Simulation summary

We ran PBEsol at r2SCAN's lattice on the Zr-N pair (ZrAl–NO) in sapphire (Al2O3) (charge 0, C1 symmetry) and found that its average distance between the defect N atom and 2 neighboring Al atoms is 1.863 Å.